First-principles data

We ran r2SCAN on BaSbO2Cl (space group Cmcm) and found that its electron polaron coupling constant α is 2.95, its polaron binding energy for electrons is 126 meV, its polaron effective mass m*p (electron) is 1.5 m_0 and its effective LO phonon energy ħω_LO is 42 meV.